At the DFT-r2SCAN level, triclinic Cu7O12As2 in No. 2 shows a net magnetic moment of 0.05 μB/atom. At the G0W0@r2SCAN level, wurtzite MgTe (gap: G0W0, wavelength: 589, thickness: 500) shows a calculated band gap by G0W0 to which the spectrum is moved of 4.14 eV. Measurements on it find a band gap of 3.49 eV (β, wurtzite, direct). According to DFT-r2SCAN, BaSr5As3 in P-1 has a net magnetic moment of 0.00 μB/atom. According to r2SCAN+rVV10, hexagonal yttrium copper germanide (YCuGe) in No. 194 has a volume of 18.9 Å³/atom. At the DFT-r2SCAN level, the (131) facet of orthorhombic potassium thallium bismuth fluoride (KTlBiF6) in No. 65 shows a surface energy of 0.23 J/m2. At the DFT-r2SCAN level, monoclinic cobalt silicide (Co4Si3) in No. 4 (remark: the magnetic order is undecided) shows a largest atomic moment of 1.34 μB, a magnetisation of 0.42 T, a size of the spin polarisation at Fermi level of 20 % and a lead of parallel spins over the best other order of 1 meV per magnetic atom. At the DFT-r2SCAN level, cubic V6ZnSn intermetallic in No. 200 shows a largest atomic moment of 1.38 μB, a magnetisation of 0.00 T, a size of the spin polarisation at Fermi level of 0.00 % and a lead of parallel spins over the best other order of -51 meV per magnetic atom. At the DFT-r2SCAN level, Hf3BN5 in P3 shows a density of 9.01 g/cm³, an energy above competing phases of 190 meV/atom, a cohesive energy of 7.04 eV/atom and a states at Fermi level of 0.05 per eV per atom. At the r2SCAN+U level, NiCr3O6 in Pc shows a density of 5.37 g/cm³ and a states at Fermi level of 0.316 per eV per atom. At the r2SCAN+rVV10 level, monoclinic yttrium titanium oxide (Y2TiO5) in No. 11 shows a volume of 13.2 Å³/atom. At the DFT-r2SCAN level, hexagonal samarium technetium boride (SmTc3B2) in No. 191 shows a density of 9.23 g/cm³, an energy above competing phases of 113 meV/atom and a states at Fermi level of 0.58 per eV per atom. At the DFT-r2SCAN level, Ti12CrAl3 in P-6m2 shows a net magnetic moment of 0.00 μB/atom. At the DFT-r2SCAN level, monoclinic NiNa2SiO4 in No. 10 shows a largest atomic moment of 1.61 μB, a magnetisation of 0.00 T and a lead of parallel spins over the best other order of -10 meV per magnetic atom. At the r2SCAN+U level, cubic copper iron oxide (Cu3FeO6) in No. 206 shows a volume of 10.1 Å³/atom. According to r2SCAN+rVV10, the (110) triclinic Sn3Pb5TiRb2Cs10S4 surface in No. 1 has a surface energy of 0.19 J/m2. According to BEEF-vdW, trigonal platinum aluminum oxide (Pt3AlO2) in No. 164 (compare: mixture) has a formation energy in BEEF-vdW of -1.285 eV per atom, a spread of the formation energy over BEEF-vdW's ensemble of 0.216 eV per atom, a spread of the energy above the mixture of its competing phases of 4 meV per atom and a share of the ensemble in which it lies below the mixture of its competing phases of 0.00 %. At the r2SCAN+U+rVV10 level, monoclinic FeSb3O6 in No. 14 shows a largest atomic moment of 3.87 μB, a magnetisation of 0.00 T and a lead of parallel spins over the best other order of -215 meV per magnetic atom. At the DFT-r2SCAN level, LaMn2GeSi in I4mm shows a density of 6.07 g/cm³, an energy above competing phases of 2 meV/atom, a cohesive energy of 4.43 eV/atom and a states at Fermi level of 0.45 per eV per atom. At the DFT-HSE06 level, orthorhombic lanthanum tantalum niobium nitride (LaTa2NbN6) in No. 62 shows a calculated band gap of 2.27 eV. According to DFT-r2SCAN, triclinic Bi2TeSe5 in No. 2 has a net magnetic moment of 0.00 μB/atom. At the DFT-r2SCAN level, hexagonal hafnium titanium nitride (Hf2TiN4) in No. 194 shows a density of 9.24 g/cm³ and a cohesive energy of 7.01 eV/atom. At the DFT-r2SCAN level, orthorhombic Mg2SiB48C2 in No. 21 shows a shear modulus of 218 GPa and a Young's modulus of 490 GPa. According to r2SCAN+rVV10, ZrSn2Se6 in P3m1 has a volume of 26.2 Å³/atom. According to DFT-r2SCAN, ZrTi3TaN5 in R3m has a shear modulus of 195 GPa and a Young's modulus of 479 GPa.